{"compound": "Ca2RhSnGe", "space_group": "C2/m", "method": "r2SCAN", "mean Bader basin volume (Ca) [Å³]": 14.8, "mean Bader basin volume (Rh) [Å³]": 26.7, "mean Bader basin volume (Sn) [Å³]": 27.2, "mean Bader basin volume (Ge) [Å³]": 33.6}
{"compound": "Pd5ScP", "space_group": "P4/mmm, tetragonal", "method": "r2SCAN", "electrons per atom (filled shells, Sc 3d)": 1.7, "band centre from the Fermi level (filled shells, Sc 3d) [eV]": -3.09, "electrons per atom (filled shells, Pd 4d)": 9.2, "band centre from the Fermi level (filled shells, Pd 4d) [eV]": -3.55, "electrons per atom (filled shells, P 3p)": 3.5, "band centre from the Fermi level (filled shells, P 3p) [eV]": -5.45}
{"compound": "Mg2Ag5Al3", "space_group": "C2/m", "method": "r2SCAN", "colour CIELAB (L*)": 87, "colour CIELAB (a*)": 0.00, "colour CIELAB (b*)": -1, "colour CIELAB (C*)": 1}
{"compound": "Mo2Ti3", "space_group": "I4/mmm, tetragonal", "method": "r2SCAN", "hydrostatic bulk modulus [GPa]": 148}
{"compound": "GaNi3Sc4", "space_group": "R-3m, rhombohedral", "method": "r2SCAN", "interband ε2 (3 eV)": 12, "interband ε2 (5 eV)": 9.7}
{"compound": "CoSbP", "space_group": "P2_1/c, monoclinic", "method": "r²SCAN + SOC", "valence spin splitting [meV]": 0.00, "valence spin splitting coefficient α [eV Å]": 0.00, "conduction spin splitting [meV]": 0.00, "conduction spin splitting coefficient α [eV Å]": 0.00}
{"compound": "Cs8Sb2Se", "space_group": "Immm", "method": "r²SCAN+rVV10", "volume [Å³ per atom]": 47.7}
{"compound": "PuCuKBr6", "space_group": "C2/c, monoclinic", "method": "r²SCAN+U+rVV10", "band centre from the Fermi level (filled shells, Pu 5f) [eV]": -1.79, "electrons per atom (filled shells, Br 4p)": 5.4, "band centre from the Fermi level (filled shells, Br 4p) [eV]": -2.59}
{"compound": "ZnPtLa", "space_group": "Pnma, orthorhombic", "method": "r2SCAN", "mean Bader charge (La) [e]": 1.49, "mean Bader charge (Pt) [e]": -1.56, "mean Bader charge (Zn) [e]": 0.06}
{"compound": "NaGe3P3", "space_group": "Pmc2_1, orthorhombic", "method": "r²SCAN shifted to the HSE06 gap", "refractive index at long wavelengths": 3.00, "electronic permittivity": 9.03, "refractive index at 589 nm": 3.44, "birefringence at long wavelengths": 0.177, "birefringence at 589 nm": 0.157, "onset of direct absorption at 1 per μm [eV]": 2.21}
{"compound": "SnGaNi", "space_group": "F-43m, cubic", "method": "r2SCAN", "plasma frequency [eV]": 7.42, "rms Fermi velocity [×10⁵ m/s]": 10.8, "resistivity times mean free path [×10⁻¹⁶ Ω m²]": 9.81}
{"compound": "C12H12N6O4", "space_group": "P-1, triclinic", "method": "r²SCAN+rVV10 shifted to the HSE06 gap", "refractive index at long wavelengths": 1.76, "electronic permittivity": 3.11, "refractive index at 589 nm": 1.81, "birefringence at long wavelengths": 0.550, "birefringence at 589 nm": 0.613, "Abbe number": 22}